Simulation summary

gallium oxide (C2/m), monoclinic β-gallia structure, cell with a > c > b and β = 104° by DFT (r2SCAN) -> Bader charge of Ga (on the site beside 4 O) 1.92 e, Bader charge of O (on the site beside 3 Ga) -1.30 e, Bader charge of O (on the site beside 4 Ga) -1.31 e, Bader charge of Ga (on the site beside 6 O) 2.00 e
pristine GaAs (110) facet, surface Ga atom (bonded to 3 As, and to O of the adsorbate; 0.5 Å below the adsorbate-free surface's top heavy atom) beside intact adsorbed MeOH, 0.74 nm⁻² coverage by r²SCAN on r²SCAN+rVV10 geometries -> Ga Bader charge (ground state) 0.85 e, atoms-in-molecules (AIM) charge on Ga with the core vacancy present and its charge counted 0.81 e
pristine GaN (10-10) facet, surface Ga atom (bonded to 3 N, and to In of the adsorbate; 0.1 Å above the adsorbate-free surface's top heavy atom) beside reacted InMe3 (split into CH3In (on Ga and N), CH3 (on N) and CH3 (on Ga)), 1.01 nm⁻² coverage by r²SCAN on r²SCAN+rVV10 geometries (remark: other products may be lower) -> Ga Bader charge (ground state) 1.22 e, atoms-in-molecules (AIM) charge on Ga with the core vacancy present and its charge counted 1.34 e
amorphous InGaZnO4 with 6.9 OH per nm², surface Ga atom (bonded to 4 O, and to Cl of the adsorbate; 2.0 Å below the adsorbate-free surface's top heavy atom) beside intact adsorbed AlCl3, coverage 0.86 per nm² by r²SCAN on r²SCAN+rVV10 geometries (remark: one small patch, and a learned potential made the glass; the surface is metastable, as it has a lower form; a bond of the surface opens) -> Ga Bader charge (ground state) 1.89 e, atoms-in-molecules (AIM) charge on Ga with the core vacancy present and its charge counted 2.24 e